DFT results

Calculations on GeSi11C2 [R3m, rhombohedral] with DFT-PBEsol yield an elastic stiffness constant C33 of 247.3 GPa, an elastic stiffness constant C44 of 55.55 GPa, a Hill-averaged Poisson ratio of 0.259, a Vickers hardness (empirical model) of 8.587 GPa, a longitudinal wave speed cL in a polycrystal of 7.922 km/s and a transverse acoustic velocity vT in polycrystalline form of 4.516 km/s.